Q: What does binary-encounter-Bethe (BEB) theory on Hartree-Fock orbitals with an ωB97M-V threshold give for gaseous ZrCl3(SMe) (name: trichloro(methanethiolato)zirconium) (remark: not checked against measurements; Hartree-Fock's electronic state may differ from DFT's)?
A: The electron-impact ionisation rate coefficient for Maxwellian electrons at kT = 2 eV is 3.4e-16 m³/s, the electron-impact ionisation rate coefficient for Maxwellian electrons at kT = 3 eV is 3.2e-15 m³/s, the electron-impact ionisation rate coefficient for Maxwellian electrons at kT = 5 eV is 2.3e-14 m³/s and the electron-impact ionisation rate coefficient for Maxwellian electrons at kT = 10 eV is 1.3e-13 m³/s.

Task: estimate the binary-encounter-Bethe (BEB) theory on Hartree-Fock orbitals with an ωB97M-V threshold result for gaseous RuO2F (name: fluorodioxoruthenium) (remark: not checked against measurements; its ionization threshold is unsure; Hartree-Fock's electronic state may differ from DFT's).
Answer: electron-impact ionisation rate coefficient for Maxwellian electrons at kT = 2 eV 4.8e-17 m³/s, electron-impact ionisation rate coefficient for Maxwellian electrons at kT = 3 eV 5.4e-16 m³/s, electron-impact ionisation rate coefficient for Maxwellian electrons at kT = 5 eV 4.9e-15 m³/s and electron-impact ionisation rate coefficient for Maxwellian electrons at kT = 10 eV 3.4e-14 m³/s

Task: estimate the binary-encounter-Bethe (BEB) theory on Hartree-Fock orbitals with an ωB97M-V threshold result for gaseous HfClBr3 (name: tribromochlorohafnium) (remark: not checked against measurements; Hartree-Fock's electronic state may differ from DFT's).
Answer: electron-impact ionisation rate coefficient for Maxwellian electrons at kT = 2 eV 3.2e-16 m³/s, electron-impact ionisation rate coefficient for Maxwellian electrons at kT = 3 eV 3.3e-15 m³/s, electron-impact ionisation rate coefficient for Maxwellian electrons at kT = 5 eV 2.4e-14 m³/s and electron-impact ionisation rate coefficient for Maxwellian electrons at kT = 10 eV 1.3e-13 m³/s

Q: What does binary-encounter-Bethe (BEB) theory on Hartree-Fock orbitals with an ωB97M-V threshold give for gaseous SiEt (name: ethylsilicon) (remark: not checked against measurements)?
A: The electron-impact ionisation rate coefficient for Maxwellian electrons at kT = 2 eV is 1.1e-15 m³/s, the electron-impact ionisation rate coefficient for Maxwellian electrons at kT = 3 eV is 5.2e-15 m³/s, the electron-impact ionisation rate coefficient for Maxwellian electrons at kT = 5 eV is 2.2e-14 m³/s and the electron-impact ionisation rate coefficient for Maxwellian electrons at kT = 10 eV is 8.8e-14 m³/s.

Q: What does binary-encounter-Bethe (BEB) theory on Hartree-Fock orbitals with an ωB97M-V threshold give for gaseous SbH2(SiH3) (name: dihydrido(silyl)antimony) (remark: not checked against measurements)?
A: The electron-impact ionisation rate coefficient for Maxwellian electrons at kT = 2 eV is 4.6e-16 m³/s, the electron-impact ionisation rate coefficient for Maxwellian electrons at kT = 3 eV is 3.3e-15 m³/s, the electron-impact ionisation rate coefficient for Maxwellian electrons at kT = 5 eV is 1.9e-14 m³/s and the electron-impact ionisation rate coefficient for Maxwellian electrons at kT = 10 eV is 8.7e-14 m³/s.

Q: What does binary-encounter-Bethe (BEB) theory on Hartree-Fock orbitals with an ωB97M-V threshold give for gaseous ZnFBr (name: bromofluorozinc) (remark: not checked against measurements)?
A: The electron-impact ionisation rate coefficient for Maxwellian electrons at kT = 2 eV is 1.5e-16 m³/s, the electron-impact ionisation rate coefficient for Maxwellian electrons at kT = 3 eV is 1.4e-15 m³/s, the electron-impact ionisation rate coefficient for Maxwellian electrons at kT = 5 eV is 9.4e-15 m³/s and the electron-impact ionisation rate coefficient for Maxwellian electrons at kT = 10 eV is 4.9e-14 m³/s.

Task: estimate the binary-encounter-Bethe (BEB) theory on Hartree-Fock orbitals with an ωB97M-V threshold result for gaseous SnMe(OMe)3 (name: trimethoxo(methyl)tin) (remark: not checked against measurements).
Answer: electron-impact ionisation rate coefficient for Maxwellian electrons at kT = 2 eV 3.8e-16 m³/s, electron-impact ionisation rate coefficient for Maxwellian electrons at kT = 3 eV 3.1e-15 m³/s, electron-impact ionisation rate coefficient for Maxwellian electrons at kT = 5 eV 2.2e-14 m³/s and electron-impact ionisation rate coefficient for Maxwellian electrons at kT = 10 eV 1.2e-13 m³/s

Task: estimate the binary-encounter-Bethe (BEB) theory on Hartree-Fock orbitals with an ωB97M-V threshold result for gaseous TaCl4(OH) (name: tetrachloro(hydroxo)tantalum) (remark: not checked against measurements; Hartree-Fock's electronic state may differ from DFT's).
Answer: electron-impact ionisation rate coefficient for Maxwellian electrons at kT = 2 eV 1.9e-16 m³/s, electron-impact ionisation rate coefficient for Maxwellian electrons at kT = 3 eV 2.2e-15 m³/s, electron-impact ionisation rate coefficient for Maxwellian electrons at kT = 5 eV 1.8e-14 m³/s and electron-impact ionisation rate coefficient for Maxwellian electrons at kT = 10 eV 1.1e-13 m³/s

Task: estimate the binary-encounter-Bethe (BEB) theory on Hartree-Fock orbitals with an ωB97M-V threshold result for gaseous C2H3F (name: fluoroethylene) (remark: not checked against measurements).
Answer: electron-impact ionisation rate coefficient for Maxwellian electrons at kT = 2 eV 8.8e-17 m³/s, electron-impact ionisation rate coefficient for Maxwellian electrons at kT = 3 eV 7.4e-16 m³/s, electron-impact ionisation rate coefficient for Maxwellian electrons at kT = 5 eV 5.2e-15 m³/s and electron-impact ionisation rate coefficient for Maxwellian electrons at kT = 10 eV 3e-14 m³/s

Task: estimate the binary-encounter-Bethe (BEB) theory on Hartree-Fock orbitals with an ωB97M-V threshold result for gaseous WHF3 (name: trifluorohydridotungsten) (remark: not checked against measurements; Hartree-Fock's electronic state may differ from DFT's).
Answer: electron-impact ionisation rate coefficient for Maxwellian electrons at kT = 2 eV 1.5e-16 m³/s, electron-impact ionisation rate coefficient for Maxwellian electrons at kT = 3 eV 1.1e-15 m³/s, electron-impact ionisation rate coefficient for Maxwellian electrons at kT = 5 eV 6.9e-15 m³/s and electron-impact ionisation rate coefficient for Maxwellian electrons at kT = 10 eV 4e-14 m³/s

Task: estimate the binary-encounter-Bethe (BEB) theory on Hartree-Fock orbitals with an ωB97M-V threshold result for gaseous CHF2Cl (name: chlorodifluoromethane) (remark: not checked against measurements).
Answer: electron-impact ionisation rate coefficient for Maxwellian electrons at kT = 2 eV 4.5e-17 m³/s, electron-impact ionisation rate coefficient for Maxwellian electrons at kT = 3 eV 5.5e-16 m³/s, electron-impact ionisation rate coefficient for Maxwellian electrons at kT = 5 eV 4.9e-15 m³/s and electron-impact ionisation rate coefficient for Maxwellian electrons at kT = 10 eV 3.3e-14 m³/s

Q: What does binary-encounter-Bethe (BEB) theory on Hartree-Fock orbitals with an ωB97M-V threshold give for gaseous WH (name: tungsten monohydride) (remark: not checked against measurements; its ionization threshold is unsure; Hartree-Fock's electronic state may differ from DFT's)?
A: The electron-impact ionisation rate coefficient for Maxwellian electrons at kT = 2 eV is 6.9e-16 m³/s, the electron-impact ionisation rate coefficient for Maxwellian electrons at kT = 3 eV is 4e-15 m³/s, the electron-impact ionisation rate coefficient for Maxwellian electrons at kT = 5 eV is 1.9e-14 m³/s and the electron-impact ionisation rate coefficient for Maxwellian electrons at kT = 10 eV is 7.2e-14 m³/s.